Sc12Ni6Al (space group Im-3) was studied in r2SCAN, with independent particles, where its film's extinction coefficient k at 193 nm equals 1.80, its film's refractive index n at 193 nm equals 1.07 and its thickness for an optical density of 3 at 193 nm equals 62 nm.

Within r2SCAN, with independent particles, UIrAl (space group P-62m) is found to have a film's extinction coefficient k at 193 nm of 2.36 and a film's refractive index n at 193 nm of 1.78.

Mn3Al5 (space group P4/mmm) was studied in r2SCAN, with independent particles, where its film's extinction coefficient k at 193 nm equals 2.37 and its film's refractive index n at 193 nm equals 1.15.

YPtGa (space group Pnma) was studied in r2SCAN, with independent particles, where its film's extinction coefficient k at 193 nm equals 1.79 and its film's refractive index n at 193 nm equals 1.52.

CaAc2Ge2 (space group P4/mbm) was studied in r2SCAN+rVV10, with independent particles, where its film's extinction coefficient k at 193 nm equals 1.93 and its film's refractive index n at 193 nm equals 1.09.

Within r2SCAN, with independent particles, Ca7Tl3N2 (space group Cmmm) is found to have a film's extinction coefficient k at 193 nm of 1.23, a film's refractive index n at 193 nm of 1.03 and a thickness for an optical density of 3 at 193 nm of 91 nm.

Within r2SCAN, with independent particles, In2BiTe (space group R-3m) is found to have a film's extinction coefficient k at 193 nm of 1.76 and a film's refractive index n at 193 nm of 1.13.

Cu3ZnV4O14 (space group P1) was studied in r2SCAN+U with the gap of HSE06, with independent particles, where its film's extinction coefficient k at 193 nm equals 1.07 and its film's refractive index n at 193 nm equals 2.28.

Within r2SCAN, with independent particles, Ba2GdWO6 (space group Fm-3m) is found to have a film's extinction coefficient k at 193 nm of 0.60, a film's refractive index n at 193 nm of 2.22 and a thickness for an optical density of 3 at 193 nm of 174 nm.

BaPd2As2 (space group I4/mmm) was studied in r2SCAN+rVV10, with independent particles, where its film's extinction coefficient k at 193 nm equals 1.69, its film's refractive index n at 193 nm equals 1.81 and its thickness for an optical density of 3 at 193 nm equals 63 nm.

Within r2SCAN with the gap of HSE06, with independent particles, GdAlO3 perovskite (space group Pnma) is found to have a film's extinction coefficient k at 193 nm of 0.00 and a film's refractive index n at 193 nm of 2.26.

Within r2SCAN+rVV10, with independent particles, PmHg2Te (space group Cmcm) is found to have a film's extinction coefficient k at 193 nm of 1.88 and a film's refractive index n at 193 nm of 1.17.

Within r2SCAN, with independent particles, TbAlSi2 (space group P-3m1) is found to have a film's extinction coefficient k at 193 nm of 2.38, a film's refractive index n at 193 nm of 0.88 and a thickness for an optical density of 3 at 193 nm of 48 nm.

Cr2Sb2O11 (space group R-3m) was studied in r2SCAN+U with the gap of HSE06, with independent particles, where its film's extinction coefficient k at 193 nm equals 1.10 and its film's refractive index n at 193 nm equals 1.93.

Within r2SCAN+rVV10, with independent particles, HgPd2Te3 (space group P-3m1) is found to have a film's extinction coefficient k at 193 nm of 1.53 and a film's refractive index n at 193 nm of 1.41.

Within r2SCAN with the gap of HSE06, with independent particles, Sr3Ga2O6 (space group I4/mmm) is found to have a film's extinction coefficient k at 193 nm of 0.29 and a film's refractive index n at 193 nm of 2.14.